First-principles data

When a (001) film of Hg (about 8 Å thick, with Li for the outermost Hg) is calculated with PBE, the average nearest-neighbor distance is 2.834 Å, the distance between the outermost atomic planes is 3.677 Å and the nearest-neighbor distance between a substituted site and the rest of the film is 2.834 Å. When the palladium (001) surface (No. 227) (film thickness 6.6 Å) is calculated with r2SCAN, the average nearest-neighbor distance is 2.619 Å, the film thickness (nucleus to nucleus) is 5.415 Å and the shortest interatomic distance is 2.470 Å. We ran r2SCAN on the (11-20) surface of TiO2 (P6222) (9.5 Å film) and found that its average nearest-neighbor distance is 1.817 Å, its film thickness (nucleus to nucleus) is 6.789 Å and its shortest interatomic distance is 1.797 Å. When the copper (001) surface (film thickness 19.6 Å) is calculated with r2SCAN, the average nearest-neighbor distance is 2.513 Å, the film thickness (nucleus to nucleus) is 17.75 Å and the shortest interatomic distance is 2.489 Å. When the (11-20) surface of Nb2CP (P63/mmc) (6.5 Å film) is calculated with r2SCAN, the average nearest-neighbor distance is 2.231 Å, the film thickness (nucleus to nucleus) is 5.451 Å and the shortest interatomic distance is 2.130 Å. We ran PBE on the (11-20) surface of K4ZnP2 (R-3m) (8.5 Å film) and found that its average nearest-neighbor distance is 2.779 Å, its film thickness (nucleus to nucleus) is 5.767 Å and its shortest interatomic distance is 2.220 Å. We ran PBE on the ZrTi$_{5}$N$_{6}$ (100) surface (No. 12) (film thickness 6.5 Å) and found that its average nearest-neighbor distance is 2.101 Å, its film thickness (nucleus to nucleus) is 4.556 Å and its shortest interatomic distance is 2.035 Å. We ran PBE on the orthorhombic rhodium germanide (001) surface (film thickness 9.7 Å) and found that its average nearest-neighbor distance is 2.468 Å, its film thickness (nucleus to nucleus) is 8.492 Å and its shortest interatomic distance is 2.457 Å.